First-principles data

With GGA-PBEsol, we obtain for Sc4Au6CuAg (I4mm) (remark: without LO-TO splitting) an ω_max(Γ) of 247 cm⁻¹. Calculations on CuSnF6 (P-1) with GGA-PBEsol (remark: without LO-TO splitting) yield an ω_max(Γ) of 581 cm⁻¹. With PET-OMat-S (machine-learned potential), we obtain for MnCo2Ge (Fm-3m) (-4.5% biaxial strain in the (001) plane, other dimensions held) (remark: without LO-TO splitting) an ω_max(Γ) of 316 cm⁻¹. With r2SCAN+SOC, we obtain for IrCu2 (Immm) an atomic volume of 13 A^3/atom. Calculations on Cd3SeTe2 (Immm) with GGA-PBEsol yield an atomic volume of 25 A^3/atom. Calculations on SbGa3P4 (P3m1) with HSE yield a lowest zone-center optical phonon frequency (negative if imaginary) of -29.78 cm⁻¹. Calculations on TiMoSi4 (P4/mmm) with r²SCAN yield a formation energy per atom of -0.4 eV per atom. Calculations on In4AlAs4Sb (R3m) with GGA-PBEsol yield a formation energy per atom of -0.2 eV per atom.